First-principles data

Ti substituting for Si at the metastable form of the coincidence interface of C54 TiSi2(001) with N-terminated TiN(111), one antisite atom per 1.38 nm², matched at 7:19 surface cells, rotated by 4.2°, TiN strained by -3.1% and -3.6%, with a the shortest axis and c the longest by r2SCAN (remark: this method missed its lab check; an idealized interface, with no sites tried inside the TiN; the clean interface may be only metastable; the fracture surfaces are metastable; the host has moments that may be an artifact; the conductor would break within itself first) => Rice–Wang cohesion change ΔW_sep per antisite atom on the TiSi₂ fracture surface (negative means embrittling, positive means strengthening) 1.68 eV, areal change in work of separation, antisite atom on the TiSi₂ fracture surface 0.20 J/m²